compound, space group, system, functional, remark, result
vacancy-ordered double perovskite ZrCs2I6, -, -, r²SCAN, -, high-frequency relative permittivity 3.92; min. optical phonon freq. 14 cm^-1; maximum zone-center phonon frequency with LO-TO splitting 205 cm^-1; refractive index for light polarised along the slowest principal axis 1.98; largest principal value of Z*(Zr) 4.70 e
L12 Pt3Lu, -, -, "r²SCAN, for the best-conducting or the mean polarisation", above a zero of ε1 at 0.91 eV that is too damped to count, Epl of the lowest plasmon mode (best-conducting or average polarization) 13.75 eV
Zr2MgCN2, P-3m1, -, r²SCAN, -, atomic volume 12 A^3/atom
PtLaH4, Immm, -, r²SCAN+rVV10, -, D_calc 8.25 g cm⁻³; decomposition energy ΔEd (compound minus competing phases) -14 meV per atom; cohesive energy of the solid 3.91 eV/atom; DOS at EF 0.29 per eV per atom
Rh2Y3B14, P2/m, -, "PBEsol, Reuss's bound at 300 K", -, Reuss-averaged bulk modulus at 300 K (PBEsol) 192.4 GPa
PNO4, P2_1/c, gap: G0W0, the Bethe-Salpeter equation (on r²SCAN's bands), -, "Bethe-Salpeter binding energy Eb of the first singlet exciton 2.166 eV; energy separation from S1 to the first bright excitonic state 0.000 meV; energy difference ΔE between the first non-dark singlet state and the lowest singlet state 0.000 meV; first bright exciton's total oscillator strength 0.10 per nm³; oscillator strength f of the lowest-energy bright exciton, maximized over light polarization 0.3 per nm³; exciton singlet–triplet splitting 496.5 meV"
CuMgSmAs2, P3m1, temperature: 300, "Boltzmann equation in PET-OMat, on a structure that the potential relaxed and DFT didn't", -, "mean LTC at 300 K (phonon Boltzmann equation, machine-learned force field) 2.60 W/m-K; lattice thermal conductivity along the most conductive direction at 300 K from the Boltzmann transport equation with a machine-learned potential 3.43 W/m-K; lattice thermal conductivity along the least conductive direction at 300 K (BTE, machine-learned potential) 0.96 W/m-K; κph anisotropy ratio (max/min, 300 K, MLFF + BTE) 3.59; MLIP-BTE average κ_lat at 300 K with no isotope scattering 2.64 W/m-K; mean frequency-normalised phonon linewidth at 300 K from MLIP-based Boltzmann transport 2.4 %"
Ag3Sr2Sb, P-6m2, -, r²SCAN, -, D_calc 6.19 g cm⁻³; decomposition energy ΔEd (compound minus competing phases) 73 meV per atom; cohesive energy of the solid 3.00 eV/atom; DOS at EF 0.26 per eV per atom
InTi3N, Pm-3m, -, r²SCAN, -, atomic volume 15 A^3/atom
LiAsTe2, C2/c, -, r²SCAN+rVV10, -, atomic volume 27 A^3/atom
K3BaMgSi, P4/nmm, -, "r²SCAN, with faces that a learned potential relaxed and DFT didn't", -, "nanoparticle formation energy ΔEf at a size of 5 nm, using slab models relaxed only with a machine-learned interatomic potential -0.086 eV/atom"
ZnNbB4, Immm, -, r²SCAN, -, formation enthalpy -0.2 eV/atom
PtNa2Br6, P-3, -, r²SCAN+rVV10, -, atomic volume 30 A^3/atom
V2Tl4O7, P-3m1, -, an optimally tuned hybrid with spin-orbit coupling, -, calculated E_gap 3.4 eV
Li2Tm2Zn15, R-3m, -, "r²SCAN, at 300 K with vibrations", -, r2SCAN volume at 300 K including vibrational effects 15.60 A^3/atom
Al2TlAsSe6, P1, -, r²SCAN+rVV10, -, magnetic moment 0.0 Bohr magnetons per atom